First-principles data

orthorhombic CsZnAs in No. 64
functional: r2SCAN+rVV10 with independent particles and HSE06's gap, where absorption reaches 1 per μm
photon energy at which absorption reaches 1 per μm: 1.59 eV

orthorhombic Cs2NiP2 in No. 63
functional: r2SCAN with independent particles and r2SCAN's gap, where absorption reaches 1 per μm
remark: by direct transitions alone, 0.43 eV above the indirect gap
photon energy at which absorption reaches 1 per μm: 1.15 eV